Simulation summary

Q: What does RPBE ΔSCF on r²SCAN+rVV10 geometries give for a surface Co atom (bonded to 9 Co, and to I of the adsorbate; level with the adsorbate-free surface's top heavy atom; one of 3 alike) beside reacted HI (split into I (on Co) and H (on Co)) on bare Co(0001) (coverage 1.19 per nm²) (remark: its lab check passed, but had no case like this; its calibration, in a metal, may not carry over; other products may be lower; about the mean of a spin-split line)?
A: The Co 2p3/2 core-level binding energy (CLBE, Fermi-level reference, aligned to one measured peak) is 778.10 eV.